Computed values

formula  system  theory  remark  ε(+2/0) − E$_{VBM}$, Si [eV]  ε(+1/0) − E$_{VBM}$, Si [eV]
normal Si-Si bond in the near-interface region of SiO$_2$ on (001)-oriented Si (model 3)  distance from interface 1 into the Si: 1.6 Å  HISS  one site in one model; one charge is only metastable; the same calculation in HSE06 missed its lab check  -0.43  -0.88